Computed values

According to r2SCAN, the orthorhombic CoPTe(100) surface (Pmn2₁) (slab thickness = 3.6 Å) has an electron work function of 4.6 eV.
At the PBEsol level, the tetragonal Sr₂BiF₂(101) surface (I4/mmm) (slab thickness = 7.8 Å) (remark: doubtful) shows an electron work function of 2.2 eV.
According to HSE06, the monoclinic LaCu₃P₂(100) surface (C2/m) (slab thickness = 13.2 Å) has an electron work function of 3.3 eV.
At the PBEsol level, the triclinic Cu₃Nb₂O₈(001) surface (P-1) (slab thickness = 5.8 Å) (remark: not the ground state; doubtful) shows an electron work function of 6.3 eV.